Computed values

We ran DFT-PBEsol on Sn2CdBeSbAs3 in Cm (-1.2% biaxial strain in the (001) plane) and found that its energy relative to the unstrained structure is 1.934 meV/atom and its average in-plane stress (tensile positive) is -1.003 GPa.

When Bi4CdZnSr4 in Cm (+1.2% biaxial strain in the (001) plane) is calculated with DFT-PBEsol, the energy relative to the unstrained structure is 1.630 meV/atom and the average in-plane stress (tensile positive) is 0.658 GPa.

When CaK2Cl4 in C2/m (+2% biaxial strain in the (010) plane, other dimensions held) is calculated with DFT-PBEsol, the energy relative to the unstrained structure is 2.892 meV/atom and the average in-plane stress (tensile positive) is 0.772 GPa.

When Co3Fe2Mn in P4/mmm (-1.2% biaxial strain in the (110) plane) is calculated with MEAM (force field), the energy relative to the unstrained structure is 4.127 meV/atom and the average in-plane stress (tensile positive) is -4.895 GPa.

We ran DFT-PBEsol on CaMgTe2 in R-3m (-3.6% biaxial strain in the (0001) plane, other dimensions held) and found that its energy relative to the unstrained structure is 26.34 meV/atom and its average in-plane stress (tensile positive) is -4.458 GPa.

We ran PET-OMat-S (machine-learned potential) on BiSbV2O8 in P2 (+4.5% biaxial strain in the (100) plane, other dimensions held) and found that its energy relative to the unstrained structure is 8.947 meV/atom and its average in-plane stress (tensile positive) is 1.670 GPa.

We ran TM on TaNbSi2C4 in P3m1 (-4.5% biaxial strain in the (10-10) plane, other dimensions held) and found that its energy relative to the unstrained structure is 85.87 meV/atom and its average in-plane stress (tensile positive) is -27.49 GPa.

When Al2Ga2As3Sb in C2 (-3% biaxial strain in the (001) plane, other dimensions held) is calculated with r2SCAN+rVV10, the energy relative to the unstrained structure is 24.29 meV/atom and the average in-plane stress (tensile positive) is -5.737 GPa.

We ran DFT-PBEsol on Cd3Mg2S5 in Imm2 (+1% biaxial strain in the (100) plane) and found that its energy relative to the unstrained structure is 1.322 meV/atom and its average in-plane stress (tensile positive) is 0.893 GPa.

We ran DFT-r2SCAN on GaAl2N3 in P4/nmm (+2.4% biaxial strain in the (110) plane) and found that its energy relative to the unstrained structure is 12.50 meV/atom and its average in-plane stress (tensile positive) is 9.191 GPa.

When CdPbSe2 in R-3m (+1% uniaxial strain along [0001]) is calculated with DFT-r2SCAN, the energy relative to the unstrained structure is 0.426 meV/atom and the σ_uniaxial (tensile > 0) is 0.581 GPa.

When NbAs in I41md (-2% biaxial strain in the (110) plane) is calculated with vdW-DF3-opt2, the energy relative to the unstrained structure is 18.35 meV/atom and the average in-plane stress (tensile positive) is -8.512 GPa.

When ScInS2 in R3m (-2.4% biaxial strain in the (0001) plane) is calculated with BLYP, the energy relative to the unstrained structure is 9.206 meV/atom and the average in-plane stress (tensile positive) is -2.556 GPa.

We ran PET-OMAD-S (machine-learned potential) on ZnRuTi2 in P4/mmm (-1% uniaxial strain along [001]) and found that its energy relative to the unstrained structure is 0.584 meV/atom and its σ_uniaxial (tensile > 0) is -1.274 GPa.

When Ag2MgSiSe4 in I-42m (-3% uniaxial strain along [001]) is calculated with DFT-r2SCAN, the energy relative to the unstrained structure is 2.217 meV/atom and the σ_uniaxial (tensile > 0) is -0.914 GPa.

We ran Tersoff (force field) on SiGe in P63mc (+0.5% biaxial strain in the (10-10) plane) and found that its energy relative to the unstrained structure is 0.617 meV/atom and its average in-plane stress (tensile positive) is 0.922 GPa.

When wurtzite ZnTe (+3% biaxial strain in the (11-20) plane) is calculated with MACE-MPA-0 (machine-learned potential), the energy relative to the unstrained structure is 13.70 meV/atom and the average in-plane stress (tensile positive) is 2.395 GPa.

We ran DFT (LDA) on GaIn3P3As in Cm (-2.4% biaxial strain in the (001) plane) and found that its energy relative to the unstrained structure is 10.61 meV/atom and its average in-plane stress (tensile positive) is -3.012 GPa.

When Ga3AlAs2Sb2 in R3m (-1% uniaxial strain along [1-100]) is calculated with DFT-r2SCAN, the energy relative to the unstrained structure is 0.756 meV/atom and the σ_uniaxial (tensile > 0) is -0.955 GPa.

When SnCd2O4 in Pbam (-1.2% biaxial strain in the (100) plane) is calculated with MACE-MPA-0 (machine-learned potential), the energy relative to the unstrained structure is 2.633 meV/atom and the average in-plane stress (tensile positive) is -2.704 GPa.

When cubic WO3 (+2.4% biaxial strain in the (111) plane) is calculated with SevenNet-l3i5 (machine-learned potential), the energy relative to the unstrained structure is 13.27 meV/atom and the average in-plane stress (tensile positive) is 6.124 GPa.

When La4O4TeS in Cmmm (+1.6% biaxial strain in the (100) plane) is calculated with r2SCAN+D4, the energy relative to the unstrained structure is 4.849 meV/atom and the average in-plane stress (tensile positive) is 2.256 GPa.

We ran PET-MAD-S 1.6+D3(BJ) (machine-learned potential) on bixbyite In2O3 (-1.5% biaxial strain in the (111) plane) and found that its energy relative to the unstrained structure is 4.790 meV/atom and its average in-plane stress (tensile positive) is -4.012 GPa.

We ran DFT-r2SCAN on MoWO6 in R3m (+2% uniaxial strain along [0001], other dimensions held) and found that its energy relative to the unstrained structure is 3.464 meV/atom and its σ_uniaxial (tensile > 0) is 3.854 GPa.